DFT results

HSE06, with the vacuum from r²SCAN+rVV10 run on ThNI [P4/nmm], (001) surface finished: ionisation energy by HSE06 = 6.46 eV, electron affinity by HSE06 at the most stable face = 2.81 eV
r²SCAN, against HSE06's band edges run on AcCuSe2 [Pnma], interstitial H finished: defect's deepest level, from the nearer band edge = 0.43 eV, defect's donor level, below the conduction-band bottom = 0.43 eV, interstitial hydrogen's acceptor level above the valence-band top = 1.01 eV
r²SCAN+rVV10, against HSE06's band edges run on ThSnI6 [P-31c], In on Sn's site finished: defect's deepest level, from the nearer band edge = 0.98 eV, defect's acceptor level, above the valence-band top = 0.98 eV
DD-r²SCANH with spin-orbit coupling run on pyrochlore LHO finished: excess of the least direct gap over the band gap by DD-r2SCANH = 0.00 eV